## clean Cu(111), surface Cu atom (bonded to 9 Cu, and to O of the adsorbate; 0.1 Å above the adsorbate-free surface's top heavy atom) beside intact adsorbed benzaldehyde, coverage 1.14 per nm²
PBEsol ΔSCF on r2SCAN+rVV10 geometries results
remark: its lab check passed, but had no case like this
BE(Cu 2p3/2) relative to the Fermi edge with single-line experimental calibration: 932.54 eV
Cu 2p3/2 BE shift from the substrate signal: -0.27 eV